Within HSE06 on r2SCAN geometries, an O atom (bonded to 1 In, 2 Ga and 1 Zn; 2.65 Å from the defect) at an O vacancy holding two H (charge +2; as one H on metal and a hydroxyl; the missing O was bonded to 2 In, 1 Ga and 1 Zn; nearest metals Ga at 1.7 Å, In at 2.2 Å, Zn at 2.6 Å, In at 2.7 Å and Ga at 3.7 Å) in non-crystalline In–Ga–Zn oxide with [In]:[Ga]:[Zn] = 1:3:2 (remark: such values missed their lab check; a learned potential made the glass) is found to have an oxygen-17 quadrupolar coupling C_Q of -1.62 MHz.
Within HSE06 on r2SCAN geometries, an O atom (bonded to 2 In and 2 Ga; 3.30 Å from the defect) at interstitial H (charge -1; as a hydroxyl; nearest metals In at 2.4 Å, In at 2.6 Å, In at 2.6 Å, Ga at 2.7 Å and In at 3.0 Å) in non-crystalline In–Ga–Zn oxide with [In]:[Ga]:[Zn] = 5:1:3 (remark: such values missed their lab check; a learned potential made the glass; the structure isn't a minimum in HSE06; it may ionize in a larger cell; metals trap two of the electrons, and in HSE06 such forms are almost never as stable as charge +1) is found to have an oxygen-17 quadrupolar coupling C_Q of -2.38 MHz.
An O atom (bonded to 4 Zn at 1.89 to 2.19 Å) in amorphous oxide of Ga and Zn in the atomic ratio 1:5 (quenched, defect-free, sample ID 1) was studied in r2SCAN meta-GGA (remark: such values missed their lab check; a learned potential made the glass), where its oxygen-17 quadrupolar coupling C_Q equals -3.22 MHz and its η (EFG) equals 0.69.
Within LAK on r2SCAN geometries, an O atom (bonded to 1 In and 3 Zn; 3.93 Å from the defect) at interstitial H (charge -1; as H on metal; nearest metals Zn at 1.6 Å, Zn at 2.0 Å, Zn at 2.5 Å, Zn at 2.7 Å and Zn at 3.1 Å) in non-crystalline In–Ga–Zn oxide with [In]:[Ga]:[Zn] = 1:1:4 (remark: such values missed their lab check; a learned potential made the glass; usually not the lowest form at this charge) is found to have an oxygen-17 quadrupolar coupling C_Q of 2.00 MHz.
An O atom (bonded to 3 In; to 4 In without the defect; 1.71 Å from the defect) at an O vacancy (charge +2; the missing O was bonded to 3 In; nearest metals In at 2.1 Å, In at 2.1 Å, In at 2.3 Å, In at 3.5 Å and In at 3.6 Å) in amorphous In2O3 was studied in r2SCAN meta-GGA (remark: such values missed their lab check; a learned potential made the glass; includes a lasting rearrangement of the glass), where its oxygen-17 quadrupolar coupling C_Q equals 4.67 MHz and its η (EFG) equals 0.82.
An O atom (bonded to 3 In at 2.04 to 2.15 Å) in amorphous In-Ga-Zn oxide (In:Ga:Zn = 10:1:1) (defect-free, quenched sample 2) was studied in HSE06 on r2SCAN geometries (remark: such values missed their lab check; a learned potential made the glass), where its oxygen-17 quadrupolar coupling C_Q equals 3.90 MHz.
Within LAK on r2SCAN geometries, an O atom (of a hydroxyl; neighbours Ga at 1.94 Å (which has 4 O), Zn at 2.25 Å (4 O), In at 2.27 Å (5 O); H at 0.974 Å; 0.97 Å from the defect) at interstitial H (charge -1; as a hydroxyl; nearest metals Ga at 2.5 Å, In at 2.8 Å, Zn at 2.8 Å, Zn at 3.2 Å and Ga at 3.3 Å) in non-crystalline In–Ga–Zn oxide with [In]:[Ga]:[Zn] = 3:1:2 (remark: such values missed their lab check; a learned potential made the glass; it may ionize in a larger cell; metals trap two of the electrons, and in HSE06 such forms are almost never as stable as charge +1) is found to have an oxygen-17 quadrupolar coupling C_Q of -6.29 MHz and a η (EFG) of 0.44.
An O atom (bonded to 3 Ga and 1 Zn; to 2 Ga and 1 Zn without the defect; 3.06 Å from the defect) at an O vacancy holding one H (charge -1; as H on metal; the missing O was bonded to 2 Ga and 2 Zn; nearest metals Ga at 1.1 Å, Ga at 1.7 Å, Zn at 2.5 Å, Ga at 3.2 Å and Zn at 3.4 Å) in amorphous oxide of Ga and Zn in the atomic ratio 2:1 was studied in r2SCAN meta-GGA (remark: such values missed their lab check; a learned potential made the glass; metals trap two of the electrons, and in HSE06 such forms are almost never as stable as charge +1; includes a lasting rearrangement of the glass), where its oxygen-17 quadrupolar coupling C_Q equals -2.50 MHz and its η (EFG) equals 0.64.
Within LAK on r2SCAN geometries, an O atom (bonded to 1 In and 2 Ga; 3.50 Å from the defect) at an O vacancy holding two H (charge 0; as two H on metals; the missing O was bonded to 1 In, 1 Ga and 2 Zn; nearest metals Ga at 1.9 Å, Zn at 2.2 Å, In at 2.4 Å, Zn at 2.5 Å and Ga at 3.5 Å) in a-InGaZnO4 cooled at a rate of 3 × 10¹² K/s (remark: such values missed their lab check; a learned potential made the glass) is found to have an oxygen-17 quadrupolar coupling C_Q of 3.98 MHz.
Within r2SCAN meta-GGA, an O atom (bonded to 2 Ga and 1 Zn at 1.85 to 1.99 Å) in non-crystalline In–Ga–Zn oxide with [In]:[Ga]:[Zn] = 1:3:6 (quenched, defect-free, sample ID 3) (remark: such values missed their lab check; a learned potential made the glass) is found to have an oxygen-17 quadrupolar coupling C_Q of 5.40 MHz and a η (EFG) of 0.68.
An O atom (bonded to 3 In; 2.57 Å from the defect) at interstitial H (charge -1; as a hydroxyl; nearest metals Ga at 2.4 Å, In at 2.5 Å, Ga at 2.6 Å, In at 2.6 Å and In at 2.7 Å) in amorphous oxide of In and Ga in the atomic ratio 2:1 was studied in LAK on r2SCAN geometries (remark: such values missed their lab check; a learned potential made the glass; metals trap two of the electrons, and in HSE06 such forms are almost never as stable as charge +1), where its oxygen-17 quadrupolar coupling C_Q equals 4.06 MHz.
Within LAK on r2SCAN geometries, an O atom (bonded to 2 In and 1 Ga at 1.85 to 2.09 Å) in amorphous In-Ga-Zn oxide (In:Ga:Zn = 4:1:1) (defect-free, quenched sample 4) (remark: such values missed their lab check; a learned potential made the glass) is found to have an oxygen-17 quadrupolar coupling C_Q of 5.53 MHz.
Within HSE06 on r2SCAN geometries, an O atom (bonded to 2 In and 2 Ga at 1.83 to 2.58 Å) in amorphous In-Ga oxide (In:Ga = 1:1) (defect-free, quenched sample 2) (remark: such values missed their lab check; a learned potential made the glass) is found to have an oxygen-17 quadrupolar coupling C_Q of 3.91 MHz.
An O atom (bonded to 3 Ga at 1.84 to 1.90 Å) in amorphous Ga2O3 (defect-free, quenched sample 2) was studied in LAK on r2SCAN geometries (remark: such values missed their lab check; a learned potential made the glass), where its oxygen-17 quadrupolar coupling C_Q equals 3.93 MHz.
An O atom (bonded to 3 In and 1 Zn; 3.11 Å from the defect) at interstitial H (charge +1; as a hydroxyl; nearest metals In at 2.6 Å, Zn at 2.7 Å, In at 2.7 Å, In at 2.7 Å and In at 2.8 Å) in non-crystalline In–Ga–Zn oxide with [In]:[Ga]:[Zn] = 2:1:2 was studied in HSE06 on r2SCAN geometries (remark: such values missed their lab check; a learned potential made the glass), where its oxygen-17 quadrupolar coupling C_Q equals -0.93 MHz.
Within r2SCAN meta-GGA, an O atom (bonded to 4 Zn; 3.04 Å from the defect) at an O vacancy (charge +2; the missing O was bonded to 2 Ga and 1 Zn; nearest metals Zn at 2.7 Å, Ga at 2.7 Å, Ga at 3.1 Å, Zn at 3.7 Å and Ga at 3.8 Å) in amorphous oxide of Ga and Zn in the atomic ratio 1:1 (remark: such values missed their lab check; a learned potential made the glass) is found to have an oxygen-17 quadrupolar coupling C_Q of 2.01 MHz and a η (EFG) of 0.75.
An O atom (bonded to 1 Ga and 2 Zn; 3.86 Å from the defect) at interstitial H (charge +1; as a hydroxyl; nearest metals Zn at 2.3 Å, Ga at 2.5 Å, In at 2.7 Å, Zn at 2.8 Å and Ga at 3.0 Å) in non-crystalline In–Ga–Zn oxide with [In]:[Ga]:[Zn] = 1:2:1 was studied in r2SCAN meta-GGA (remark: such values missed their lab check; a learned potential made the glass; includes a lasting rearrangement of the glass), where its oxygen-17 quadrupolar coupling C_Q equals 5.64 MHz and its η (EFG) equals 0.43.
Within r2SCAN meta-GGA, an O atom (bonded to 3 In and 1 Zn; 3.41 Å from the defect) at an O vacancy holding one H (charge -1; as H on metal; the missing O was bonded to 2 In and 1 Zn; nearest metals In at 1.6 Å, In at 1.8 Å, Zn at 2.3 Å, In at 3.2 Å and In at 3.3 Å) in amorphous oxide of In and Zn in the atomic ratio 1:1 (remark: such values missed their lab check; a learned potential made the glass; the structure isn't a minimum in HSE06; it may ionize in a larger cell; metals trap two of the electrons, and in HSE06 such forms are almost never as stable as charge +1; the sign means little, as η is near 1) is found to have an oxygen-17 quadrupolar coupling C_Q of -1.17 MHz and a η (EFG) of 0.96.
Within r2SCAN with semicore states, an O atom (bonded to 1 In and 2 Zn at 1.92 to 2.12 Å) in amorphous In-Zn oxide (In:Zn = 1:5) (defect-free, quenched sample 1) (remark: such values missed their lab check; a learned potential made the glass) is found to have an oxygen-17 quadrupolar coupling C_Q of 3.49 MHz.
An O atom (bonded to 1 In and 2 Zn; 3.03 Å from the defect) at interstitial H (charge -1; as a hydroxyl; nearest metals In at 2.6 Å, In at 2.6 Å, In at 3.2 Å, Ga at 3.3 Å and Zn at 3.7 Å) in non-crystalline In–Ga–Zn oxide with [In]:[Ga]:[Zn] = 3:1:1 was studied in r2SCAN meta-GGA (remark: such values missed their lab check; a learned potential made the glass; metals trap two of the electrons, and in HSE06 such forms are almost never as stable as charge +1), where its oxygen-17 quadrupolar coupling C_Q equals 4.70 MHz and its η (EFG) equals 0.78.
An O atom (bonded to 4 In; 2.46 Å from the defect) at interstitial H (charge -1; as a hydroxyl; nearest metals Zn at 2.3 Å, In at 2.6 Å, In at 2.7 Å, In at 3.0 Å and In at 3.0 Å) in non-crystalline In–Ga–Zn oxide with [In]:[Ga]:[Zn] = 2:1:1 was studied in LAK on r2SCAN geometries (remark: such values missed their lab check; a learned potential made the glass; it may ionize in a larger cell; metals trap two of the electrons, and in HSE06 such forms are almost never as stable as charge +1; the sign means little, as η is near 1), where its oxygen-17 quadrupolar coupling C_Q equals 3.00 MHz.
An O atom (of a hydroxyl; neighbours Ga at 1.89 Å (which has 3 O), In at 2.13 Å (6 O); H at 1.008 Å; 1.01 Å from the defect) at an O vacancy holding two H (charge +2; as one H on metal and a hydroxyl; the missing O was bonded to 2 In, 1 Ga and 1 Zn; nearest metals Ga at 1.9 Å, Zn at 2.4 Å, In at 2.7 Å, In at 3.0 Å and In at 3.7 Å) in non-crystalline In–Ga–Zn oxide with [In]:[Ga]:[Zn] = 3:2:1 was studied in r2SCAN meta-GGA (remark: such values missed their lab check; a learned potential made the glass), where its oxygen-17 quadrupolar coupling C_Q equals 5.31 MHz and its η (EFG) equals 0.62.
An O atom (bonded to 2 Ga and 2 Zn; to 1 Ga and 2 Zn without the defect; 2.40 Å from the defect) at an O vacancy (charge 0; the missing O was bonded to 3 Ga; nearest metals Ga at 1.4 Å, Ga at 1.5 Å, Ga at 2.1 Å, Ga at 3.2 Å and Ga at 3.3 Å) in amorphous Ga-Zn oxide (Ga:Zn = 5:1) was studied in r2SCAN meta-GGA (remark: such values missed their lab check; a learned potential made the glass; the sign means little, as η is near 1), where its oxygen-17 quadrupolar coupling C_Q equals -2.41 MHz and its η (EFG) equals 0.90.
Within r2SCAN meta-GGA, an O atom (bonded to 1 In and 3 Zn; to 1 In, 1 Ga and 2 Zn without the defect; 2.63 Å from the defect) at an O vacancy holding one H (charge -1; as H on metal; the missing O was bonded to 1 In, 1 Ga and 2 Zn; nearest metals Zn at 2.0 Å, Ga at 2.0 Å, In at 2.1 Å, Zn at 2.3 Å and Zn at 3.4 Å) in non-crystalline In–Ga–Zn oxide with [In]:[Ga]:[Zn] = 1:1:2 (remark: such values missed their lab check; a learned potential made the glass; it may ionize in a larger cell; metals trap two of the electrons, and in HSE06 such forms are almost never as stable as charge +1) is found to have an oxygen-17 quadrupolar coupling C_Q of -1.59 MHz and a η (EFG) of 0.59.